{"formula": "Pmc21 MgZnO2 doped with 2.6×10^21 cm^-3 Sn on Mg sites (12.5% substitution)", "case": "ordered alloy, neutral dopants in a periodic supercell, undoped r2SCAN lattice parameters, without SOC", "xc": "TASK on r²SCAN geometries", "remark": "not checked against measurements; the host is distorted throughout the cell", "calculated mean energy of the lowest impurity band in the gap (above the valence band edge) [eV]": 0.17, "calculated bottom of the lowest impurity band in the gap (above the valence band edge) [eV]": 0.08, "calculated top of the lowest impurity band in the gap (above the valence band edge) [eV]": 0.26, "filling of the lowest impurity band in the gap [%]": 100, "share on Sn of the lowest impurity band in the gap [%]": 0.0, "share on Sn's neighbors of the lowest impurity band in the gap [%]": 22}